N_O + F near the interface of amorphous SiO₂ on amorphous InGaZnO₄, 6.5 Å from interface 1 on the amorphous InGaZnO₄ side
functional: HSE
remark: one site in one model; a metastable level; the glass itself may hold the carrier; includes a wider rearrangement of the stack; an unsure charge correction; this method missed its lab check
Et − Ev (+6/+5), a-InGaZnO₄: 1.73 eV